Calculated properties

GaAs with 30% AlAs, doped with 10^19.8 cm⁻³ Be and 10^19.45 cm⁻³ Te, grown at 900 °C with anion share 0.64 was studied in HSE (33% exact exchange) defect energies in mass action, where its log10 of the solubility limit in cm⁻³ equals 19.98 and its μ − μ_sat equals -0.115 eV.

CuScO2 grown in a hydrogen ambient (10^−0.5 bar, 500 °C, anion share 1, Cu share 0.5) with Mg at a doping level of 10^20.2 cm⁻³ and given a post-growth anneal at 250 °C was studied in HSE06 defect energies in mass-action equilibrium (remark: hydrogen from H2 or its compound with the anion, whichever gives it the lower chemical potential), where its log10 of the solubility limit in cm⁻³ equals 18.37 and its μ − μ_sat equals 0.507 eV.

GaP, doped with 10^17.5 cm⁻³ C and 10^17.3 cm⁻³ S, grown at 1000 °C with anion share 0 was studied in HSE (33% exact exchange) defect and phase energies in mass action, where its log10 of the solubility limit in cm⁻³ equals 16.28 and its μ − μ_sat equals 0.543 eV.

Within VASP (PBEsol with hybrid band edges), CuInSe2 grown at 600 °C (anion share 0.4, Cu share 0.8) with Li at a doping level of 10^17.2 cm⁻³ (remark: a lower limit) is found to have a log10 of the solubility limit in cm⁻³ of 21.50.

Within VASP (PBEsol), CuAlS2 grown at 650 °C (anion share 1, Cu share 0.75) with Li at a doping level of 10^18.8 cm⁻³ (remark: a lower limit) is found to have a log10 of the solubility limit in cm⁻³ of 21.50.

GaSb doped to 10^20.4 atoms/cm³ with zinc and to 10^15 atoms/cm³ with oxygen (grown at 475 °C, anion share 0.9) was studied in VASP (PBEsol with hybrid band edges) (remark: an upper limit), where its log10 of the solubility limit in cm⁻³ equals 10.00.